Computed values

ZnHgAs2P2 in R3m, 1 + 1 superlattice by DFT-r2SCAN (remark: doubtful: it includes the strain energy of another functional's geometry) → ΔEf 0.2 eV per atom
Zr2Mn2Co2SnPb in Pmn21, 2 + 2 superlattice by r2SCAN+rVV10 (remark: doubtful: the cells may be in different spin or electronic states, so their differences needn't come from the stated change) → ΔEf -0.1 eV per atom
tetragonal Mn2Co4AlGe in P4/mmm, No. 123, superlattice, 1/1 stacking by WC → ΔEf -0.3 eV per atom
CsCl-type MnRh by DFT-HSE06 (remark: doubtful: it includes the strain energy of another functional's geometry) → ΔEf -0.5 eV per atom
hexagonal PdPtNi6 in P-6m2, No. 187, superlattice, 1/1 stacking by PET-OMat-S (machine-learned potential) → ΔEf 0.0 eV per atom
tetragonal UBiTe in P4/nmm, No. 129 by DFT-r2SCAN → ΔEf -0.8 eV per atom
hexagonal Cs2AgCuTe2 in P-6m2, No. 187 by vdW-DF-cx → ΔEf -0.6 eV per atom
ZrTiIr6 in Fm-3m, 1 + 1 superlattice by DFT-PBEsol → ΔEf -0.7 eV per atom
Mg2Sn2SbPAs2 in P1, 2 + 2 superlattice by MS-B86bl (remark: doubtful: it includes the strain energy of another functional's geometry) → ΔEf -0.3 eV per atom
monoclinic SrY2Se2S2 in P2/m, No. 10, superlattice, 3/3 stacking by DFT-r2SCAN → ΔEf -2.3 eV per atom
tetragonal HfNiAuSi2 in I-4m2, No. 119 by r2SCAN-L (remark: doubtful: it includes the strain energy of another functional's geometry) → ΔEf -0.3 eV per atom
MnMoCo2Ni4 in P4/mmm, 1 + 1 superlattice by DFT-PBEsol → ΔEf 0.0 eV per atom
tetragonal LiBa2CuO4 in P4/mmm, No. 123 by DFT-r2SCAN → ΔEf -2.1 eV per atom
tetragonal BaLa2O2 in I4/mmm, No. 139 by DFT-r2SCAN → ΔEf -2.5 eV per atom
CaPt2Sb2 in P4/nmm by PET-MAD-S 1.6 (machine-learned potential) → ΔEf -0.8 eV per atom
tetragonal CaIrPtGe2 in P4/nmm, No. 129 by DFT-PBEsol → ΔEf -0.8 eV per atom
chalcopyrite ZnSnAs2 in I-42d by DFT-r2SCAN → ΔEf -0.3 eV per atom [experiment: formation enthalpy -58.6 kJ/mol]
trigonal HfVSe4 in P-3m1, No. 164 by rVV10 → ΔEf -0.9 eV per atom
orthorhombic SnSiO4 in Cmmm, No. 65 by WC (remark: doubtful: it includes the strain energy of another functional's geometry) → ΔEf -2.1 eV per atom
A15 Cr3Pt by SevenNet-0 (machine-learned potential) → ΔEf -0.1 eV per atom
Bi4TeSeS in R-3m, 2 + 2 superlattice by HSE06+D3(BJ) → ΔEf -0.3 eV per atom
orthorhombic HfZrCu2SnSiP2 in Pmm2, No. 25, superlattice, 1/1 stacking by DFT-PBEsol → ΔEf -0.6 eV per atom
tetragonal Y3ZrIr4 in P4/mmm, No. 123 by MS2 (remark: doubtful: it includes the strain energy of another functional's geometry) → ΔEf -0.7 eV per atom
GeSeS in P-4m2, 2 + 2 superlattice by r2SCAN+D3(BJ) → ΔEf -0.3 eV per atom